{"formula": "Ca3BiN (110) deposited on SiC2N4 (110)", "xc": "r2SCAN+rVV10", "shortest distance across [Å]": 2.49, "interface dipole [eV]": -2.81}
{"formula": "I4/mmm WSi2(001) on I4/mmm Sr4As2O(001)", "xc": "r2SCAN+rVV10", "shortest distance across [Å]": 2.68, "interface dipole [eV]": 2.31}
{"formula": "Co2FeAl (111) deposited on molybdenum diselenide (0001)", "xc": "r2SCAN+rVV10", "shortest distance across [Å]": 2.37, "interface dipole [eV]": -0.47}
{"formula": "Pm-3m MgAg(111) on Pca21 CoAsS(010)", "xc": "r2SCAN+rVV10", "shortest distance across [Å]": 2.33, "interface dipole [eV]": -1.68}